Calculated properties

Task: estimate the r2SCAN result for Cs<sub>2</sub>RbCd<sub>2</sub>F<sub>7</sub> in I4/mmm, #139.
Answer: cell volume per atom 19.4 A^3/atom

Task: estimate the r2SCAN result for YCuAu<sub>4</sub>Zn<sub>2</sub> in R-3m, #166 (remark: metallic, and in good metals electrons carry most of the heat).
Answer: B/G 3.95, P-wave velocity V<sub>P</sub> 3.46 km/s, shear-wave speed c<sub>s</sub> 1.51 km/s, mean acoustic wave velocity 1.70 km/s, Debye temperature θ<sub>D</sub> 194 K and theoretical minimum κ<sub>L</sub> 0.53 W/m-K

Q: What does HSE06 give for Ti<sub>2</sub>O<sub>3</sub> in Immm, #71?
A: The computed E<sub>g</sub> (direct) is 1.60 eV.

Task: estimate the r2SCAN result for Fe<sub>3</sub>Pd<sub>4</sub> in C2/m, #12.
Answer: modulus of rigidity 50.5 GPa, Young's modulus 138 GPa, negative ratio of transverse to axial strain 0.37, density ρ 10.1 g/cm^3, bulk modulus B 175 GPa and elastic anisotropy index Aᵁ 2.6

Task: estimate the r2SCAN result for NbVMo<sub>6</sub> in Amm2, #38.
Answer: absorption cross section per unit volume of a small sphere in water from 400 to 700 nm 10 μm²/μm³ and absorption cross section per unit volume of a small sphere in water from 700 to 1350 nm 3.7 μm²/μm³

Task: estimate the HSE06 result for Ba<sub>3</sub>Ce<sub>2</sub>O<sub>6</sub> in C2/m, #12.
Answer: computed E<sub>g</sub> (direct) 1.15 eV

Q: What does r2SCAN give for MnFeAs in P-62m, #189?
A: The absorption cross section per unit volume of a small sphere in water from 400 to 700 nm is 16 μm²/μm³ and the absorption cross section per unit volume of a small sphere in water from 700 to 1350 nm is 5.7 μm²/μm³.

Q: What does HSE06 give for AgGaPoSe in I2<sub>1</sub>2<sub>1</sub>2<sub>1</sub>, #24?
A: The computed E<sub>g</sub> (direct) is 0.71 eV, the computed fundamental gap including spin–orbit effects is 0.19 eV and the computed smallest direct gap including spin–orbit coupling (SOC) is 0.19 eV.